Computed values

Formula & Symmetry & Case & Method & Remark & Apparent carrier conc. n_Hall at 295 K (from magnitude of avg. R_H) [×10²² cm⁻³] & μ_H/λ at 295 K (mean free path λ in nm) [cm²/(V s)] \\
\hline
lutetium nickel borocarbide (LuNi2B2C) & I4/mmm, tetragonal & relaxed using the r2SCAN functional & r2SCAN + Boltzmann transport with a constant mean free path & this method missed its lab check & 2.53 & 2.54 \\
AuCu3-type ScPd3 & - & relaxed using the r2SCAN functional & PBEsol + Boltzmann transport with a constant mean free path & the same calculation in r2SCAN missed its lab check & 2.35 & 2.33 \\